Calculations on Li3PdIn2O6 (#12) with HSE06 yield a largest absolute integrated magnetization in any Pd atomic sphere of 0.56 μ_B and a largest absolute integrated magnetization in any O atomic sphere of 0.10 μ_B.

With r²SCAN, we obtain for YIrGe (#189) an Y 4d electron count per atom (filled states) of 2.2, an yttrium 4d band centre (filled states only, Fermi level at zero) of -2.71 eV, an Ir 5d electron count per atom (filled states) of 8.0, an iridium 5d band centre (filled states only, Fermi level at zero) of -2.70 eV, a Ge 4s electron count per atom (filled states) of 1.3 and a germanium 4s band centre (filled states only, Fermi level at zero) of -9.18 eV.

With HSE06, we obtain for KCu(HSeO3)2Br (#13) a calculated VBM–CBM gap of 3.34 eV.

With r²SCAN, we obtain for Ta5Nb6Rh (Cmmm) an abs. cross section per particle volume (small sphere in water, 400–700 nm) of 14 μm²/μm³ and an abs. cross section per particle volume (small sphere in water, 700–1350 nm) of 3.3 μm²/μm³.

Calculations on YAgMo2O8 (#2) with r²SCAN yield a VB1–VB2 splitting of 0.74 eV.

With r²SCAN, we obtain for AuAlS2 (P63/mmc) a formation energy of -0.86 eV per atom.

With r²SCAN+U, we obtain for Rb2PaPuO6 (P4/mmm) a largest on-site spin moment (sphere-integrated) of 2.81 μ_B.

Calculations on Ca2Cu3Ga6 (P-62m) with r²SCAN yield a bulk elastic modulus of 74 GPa.

Calculations on La3Cu4Au2 (C2/m) with r²SCAN yield a DOS at EF of 0.62 per eV per atom.

Calculations on Ti3Sn (#63) with r²SCAN yield a magnetic moment per atom of 0.00 Bohr magnetons per atom.

Calculations on La5O4(SeO3)2Cl3 (C2/m) with r²SCAN yield an electron effective mass along [010] of 1.5 mₑ, an electron m* at 10° relative to [101] of 5.8 mₑ and an electron m* at 25° relative to [10−1] of 8.5 mₑ.

With r²SCAN, we obtain for CoIrZnAl (#216) a mean atomic volume of 12.8 A^3/atom.